1. 2H-WTe2 (P63/mmc), Mg substituting for W, 1 in 8: r2SCAN+rVV10 unit cell dimension a 3.556 Å, lattice parameter c 14.42 Å, mean dopant–neighbour distance over the 6 closest atoms 2.870 Å, relative change in mean atomic volume 2.421 %
2. Y3GaAl3N7 (Cm): optPBE-vdW computed energy gap 2.2 eV
3. Nb3Mo3PbSi (R3): HSE06 density of electronic states g(E) within roughly 0.4 eV on either side of the Fermi level 0.341 states/eV per atom
4. Mn4Ru4Rh4SiGe3 (P-43m): PET-OMat-S (machine-learned potential) average volume per atom 14 A^3/atom
5. TaMo11Ir4 (P1), far pair: PET-OMat-S (machine-learned potential) energy of the pair relative to the two isolated defects -0.012 eV
6. (110) Ga2Al3O8 surface (C2/m), 14.5 Å film: PBEsol WF 6.8 eV
7. TlSe-type InGaTe2 (I4/mcm): r2SCAN unit cell dimension a 8.533 Å, lattice parameter c 6.784 Å
8. (11-20) ZrNb3C3 surface (R3m), 6.3 Å film: MACE-MPA-0 (machine-learned potential) specific surface energy 2.5 J/m²
9. (110) Ru4FeAl5 surface (P4/mmm), 4.2 Å film: r2SCAN density of electronic states g(E) within roughly 0.2 eV on either side of the Fermi level 0.906 states/eV per atom, spin polarisation in the vicinity of the Fermi level -32.82 %, largest atomic spin magnetic moment 2.983 Bohr magnetons
10. (100) PdZn3 surface (I4/mmm), 9.2 Å film: r2SCAN specific surface energy 1.4 J/m²
11. Ca2Au3Zn4Sn (C222), In substituting for Au (8-fold site), 1 in 9: r2SCAN density of electronic states g(E) within roughly 0.4 eV on either side of the Fermi level 0.386 states/eV per atom
12. LiVF6 (C2/m), O substituting for F (site 2 of 2), 4.17% O: r2SCAN net μ_spin per cell 1 Bohr magnetons, largest atomic spin magnetic moment 0.860 Bohr magnetons
13. (110) Ta8Au surface (I4/mmm), 20.4 Å film: r2SCAN density of electronic states g(E) within roughly 0.2 eV on either side of the Fermi level 0.888 states/eV per atom
14. CoNi2Cu3Al6 (Cmmm), Cd substituting for Al (8-fold site), 8.33% Cd: PBEsol unit cell dimension a 5.968 Å, unit-cell parameter b 17.34 Å, lattice parameter c 2.880 Å, mean dopant–neighbour distance over the 8 closest atoms 2.652 Å, relative change in mean atomic volume 1.907 %
15. WMo3Fe8 (P3m1), neutral Fe vacancy (site 1 of 4), 36-atom cell: r2SCAN density of electronic states g(E) within roughly 0.4 eV on either side of the Fermi level 0.789 states/eV per atom, spin polarisation in the vicinity of the Fermi level -2.51 %, net μ_spin per cell 60.51 Bohr magnetons, largest atomic spin magnetic moment 2.866 Bohr magnetons
16. (10-10) Ti6ZnTe2 surface (P-62m), 12.2 Å film: r2SCAN+rVV10+SOC (remark: doubtful: it includes the strain energy of another functional's geometry) specific surface energy 1.6 J/m²